Task: estimate the r2SCAN result for Rh6Zn5Al (Cmmm).
Answer: DOS at the Fermi level 0.38 per eV per atom

Q: What does r2SCAN give for CaSiF₆·2H₂O (P2₁/c)?
A: The B/G is 1.92, the longitudinal sound velocity v_L is 5.27 km/s, the shear sound velocity is 2.92 km/s, the mean acoustic wave velocity is 3.25 km/s, the Debye temperature (Θ_D) is 456 K and the κ_L,min is 1.4 W m-1 K-1.

Task: estimate the r2SCAN result for intermetallic MgNiCu₂ (P4/mmm).
Answer: ratio of absorption cross-section to particle volume for a small sphere suspended in water at wavelengths of 400 to 700 nm 18 μm²/μm³ and ratio of absorption cross-section to particle volume for a small sphere suspended in water at wavelengths of 700 to 1350 nm 4.7 μm²/μm³

Q: What does r2SCAN give for Mg4Pt15Al (P4/mmm)?
A: The V/N is 15.1 Å³/atom.

Q: What does r2SCAN give for cobalt platinum silicide (CoPtSi₄) (P4/mmm)?
A: The reflectivity (450 nm) is 38 %, the reflectivity (550 nm) is 32 %, the reflectivity (633 nm) is 36 % and the reflectivity (650 nm) is 38 %.

Task: estimate the r2SCAN+rVV10 shifted to the HSE06 gap result for C₁₈H₁₂N₂O₄ (P1̄).
Answer: refractive index n at 25° from [010] (λ = 589 nm) 1.58, real part of the refractive index at 589 nm with the electric field 38° off the a axis 1.85 and refractive index at 7° from [001] at a wavelength of 589 nm 1.95

Q: What does r2SCAN+U+rVV10 give for Ca₂YbCu₂O₄Br₂ (I4/mmm)?
A: The V/N is 15.7 Å³/atom.

Task: estimate the r2SCAN+rVV10 result for yttrium zirconium antimonide (YZrSb) (P4/nmm).
Answer: avg. Bader vol. (Y) 18.1 Å3, avg. Bader vol. (Zr) 20.3 Å3 and avg. Bader vol. (Sb) 37.4 Å3

Task: estimate the r2SCAN result for CuSb₂S₄ (Fd3̄m).
Answer: DOS at the Fermi level 0.31 per eV per atom

Q: What does r2SCAN+U shifted to the HSE06 gap give for francium uranium chloride (Fr₂UCl₆) (P3̄m1)?
A: The n(E ⊥ c) at 589 nm is 1.75 and the refractive index at 589 nm for light polarized along c is 1.73.

Q: What does r2SCAN + spin-orbit coupling give for Ba₂LaSbO₆ (Pn3̄)?
A: The r2SCAN band gap with spin-orbit coupling is 4.93 eV.

Q: What does r2SCAN give for Mn2CoB2 (P4/mbm)?
A: The elastic tensor component C11 is 417 GPa, the elastic tensor component C12 is 94.0 GPa, the elastic tensor component C13 is 153 GPa, the elastic tensor component C33 is 350 GPa, the elastic tensor component C44 is 202 GPa and the elastic tensor component C66 is 160 GPa.